## lanthanum titanium aluminum oxide (LaTi2AlO6) (Pmc21), neutral missing O atom (V_O) (site 1 of 4), 40-atom cell, from the pure elements
BEEF-vdW results
remark: doubtful: it includes the strain energy of another functional's geometry
formation energy: 5.37 eV

## Fe-Co-Al compound FeCo4Al3 (P4/mmm), neutral missing Fe atom (V_Fe), 32-atom cell, from the pure elements
TM results
remark: doubtful: it includes the strain energy of another functional's geometry
formation energy: 2.84 eV

## Cd2HgZn3S6 (P3m1), neutral Hg-on-Zn antisite (site 2 of 3), 36-atom cell, from the pure elements
r²SCAN+D4 results
formation energy: 1.44 eV

## lead tin telluride (Pb5SnTe6) (P2/m), neutral missing Pb atom (V_Pb) (site 2 of 3), 24-atom cell, from the pure elements
SCAN results
remark: doubtful: it includes the strain energy of another functional's geometry
formation energy: 1.86 eV